| Formula | Space group | Method | Result |
|---|---|---|---|
| Cs2K4Zn2O5 | C2/m | r2SCAN meta-GGA | r2SCAN gap without the coupling 2.20 eV |
| RbTlPbF6 | P312 | r2SCAN meta-GGA | distance to the next valence band 1.28 eV |